[DFT (r2SCAN)] CaSn₂As in P4/mmm, No. 123 (remark: without LO-TO splitting): highest phonon wavenumber at q = 0 (without LO–TO splitting) = 177 cm^-1
[DFT (r2SCAN)] ordered MgLaAuSi₁.₅Ge₀.₅ in C2, No. 5 (remark: without LO-TO splitting): highest phonon wavenumber at q = 0 (without LO–TO splitting) = 420 cm^-1
[DFT (PBEsol)] Ti₄RuPd in P4/mmm, No. 123 (remark: without LO-TO splitting): highest phonon wavenumber at q = 0 (without LO–TO splitting) = 330 cm^-1
[DFT (r2SCAN)] ScCo₃C in Pm-3m, No. 221 (remark: without LO-TO splitting): highest phonon wavenumber at q = 0 (without LO–TO splitting) = 587 cm^-1